First-principles data

- hydroxylated monoclinic HfO2(-111), with 2.3 terminal OH and 2.3 bridging OH per nm², full inhibitor layer of aniline (bound by aniline + OH* → C6H6N* + H2O), 1.31 nm² cell, 4.6 molecules per nm²: optB88-vdW//r²SCAN+rVV10 (remark: r2SCAN+rVV10 missed its lab check on layers' densities and losses; the full layer is unfavourable at 200 °C and 100 Pa) mean reaction energy per molecule 0.16 eV
- bare NiAl(110) surface, full inhibitor layer of butanethiol (bound by BuSH → C4H9S* + ½ H2), A = 0.92 nm², θ = 6.5 molecules nm⁻²: optB88-vdW//r²SCAN+rVV10 (remark: r2SCAN+rVV10 missed its lab check on layers' densities and losses) mean reaction energy per molecule -1.28 eV
- bare Mo(110) slab, full inhibitor layer of hexanethiol (bound by HexSH → C6H13S* + ½ H2), A = 1.54 nm², θ = 5.9 molecules nm⁻²: rev-vdW-DF2//r²SCAN+rVV10 (remark: r2SCAN+rVV10 missed its lab check on layers' densities and losses) mean reaction energy per molecule -2.69 eV
- GaN(0001), with OH on three in four of the top Ga atoms and H2O on the rest, full inhibitor layer of butanethiol (bound by BuSH + OH* → C4H9S* + H2O), 1.05 nm² cell, 2.9 molecules per nm²: ωB97M-V//r²SCAN+rVV10 (remark: r2SCAN+rVV10 missed its lab check on layers' densities and losses; another form might fill its gaps; the slab has a lower form; this layer may not form) mean reaction energy per molecule -0.10 eV
- bare Ta(110) slab, full inhibitor layer of aniline (bound by aniline → C6H6N* + ½ H2), A = 1.23 nm², θ = 2.4 molecules nm⁻²: optB88-vdW//r²SCAN+rVV10 (remark: r2SCAN+rVV10 missed its lab check on layers' densities and losses) mean reaction energy per molecule -2.89 eV
- amorphous MoO3 with 4.1 × 10¹⁴ OH/cm² (model of Mo native oxide), full inhibitor layer of bis(dimethylamino)dimethylsilane (bound by SiMe2(NMe2)2 + H* → SiC4H12N* + C2H7N), A = 1.46 nm², θ = 2.0 molecules nm⁻²: rev-vdW-DF2//r²SCAN+rVV10 (remark: r2SCAN+rVV10 missed its lab check on layers' densities and losses; one patch of a glass that a learned potential made; this layer may not form) mean reaction energy per molecule -1.10 eV
- non-crystalline RuO2 skin on Ru(0001) carrying 3.8 OH groups per nm² (native oxide of ruthenium, modelled), full inhibitor layer of butylphosphonic acid (bound by BuPO3H2 + OH* → PC4H10O3* + H2O), A = 1.57 nm², θ = 3.8 molecules nm⁻²: rev-vdW-DF2//r²SCAN+rVV10 (remark: r2SCAN+rVV10 missed its lab check on layers' densities and losses; its electronic state is in doubt; one patch of a glass that a learned potential made; sensitive to the site) mean reaction energy per molecule -1.01 eV
- Si-OH/Ge-H-terminated Si0.5Ge0.5(100), every dimer having OH on its Si and H on its Ge, on alternate sides of the row, full inhibitor layer of butanethiol (bound by BuSH → C4H9S* + H*, opening a bond of the surface), A = 1.22 nm², θ = 1.6 molecules nm⁻²: optB88-vdW//r²SCAN+rVV10 (remark: r2SCAN+rVV10 missed its lab check on layers' densities and losses; one more molecule would fit; this layer may not form) mean reaction energy per molecule -1.03 eV
- bare Cu(111) slab, full inhibitor layer of dichlorodimethylsilane (bound by SiMe2Cl2 → SiC2H6Cl* + Cl*), A = 1.48 nm², θ = 2.0 molecules nm⁻²: r²SCAN+rVV10 (remark: this method missed its lab check on layers' densities and losses; this layer may not form) mean reaction energy per molecule -1.33 eV
- wz-CoO(0001) with 5.7 bridging OH nm⁻², as a model of the native oxide on cobalt, full inhibitor layer of ethanol (bound by EtOH + OH* → C2H5O* + H2O), A = 1.40 nm², θ = 5.7 molecules nm⁻²: optB88-vdW//r²SCAN+rVV10 (remark: r2SCAN+rVV10 missed its lab check on layers' densities and losses; this method nearly closes the oxide's gap) mean reaction energy per molecule -0.15 eV
- bare TiN(100), full inhibitor layer of pinacolborane (bound by HBpin → HBpin*), 1.78 nm² cell, 2.2 molecules per nm²: rev-vdW-DF2//r²SCAN+rVV10 (remark: r2SCAN+rVV10 missed its lab check on layers' densities and losses; its electronic state is in doubt) mean reaction energy per molecule -1.54 eV
- bare W(110) slab, full inhibitor layer of butanethiol (bound by BuSH → C4H9S* + ½ H2), A = 1.48 nm², θ = 6.1 molecules nm⁻²: optB88-vdW//r²SCAN+rVV10 (remark: r2SCAN+rVV10 missed its lab check on layers' densities and losses) mean reaction energy per molecule -2.44 eV
- bare Ru(0001) slab, full inhibitor layer of imidazole (bound by imidazole → C3H3N2* + ½ H2), A = 1.57 nm², θ = 4.4 molecules nm⁻²: optB88-vdW//r²SCAN+rVV10 (remark: r2SCAN+rVV10 missed its lab check on layers' densities and losses; this form may be reached only by further steps) mean reaction energy per molecule -0.98 eV
- bare cubic TaN(100), distorted, full inhibitor layer of trimethoxy(propyl)silane (bound by Si(nPr)(OMe)3 → SiC6H15O3* + ½ H2), 1.54 nm² cell, 1.3 molecules per nm²: r²SCAN+rVV10 (remark: this method missed its lab check on layers' densities and losses; its electronic state is in doubt) mean reaction energy per molecule -2.99 eV
- clean β-Mo2N-type tetragonal W2N(001), full inhibitor layer of (dimethylamino)trimethylsilane (bound by SiMe3(NMe2) → SiC5H14N* + ½ H2), A = 1.46 nm², θ = 2.0 molecules nm⁻²: r²SCAN+rVV10 (remark: this method missed its lab check on layers' densities and losses; the slab has a lower form) mean reaction energy per molecule -1.84 eV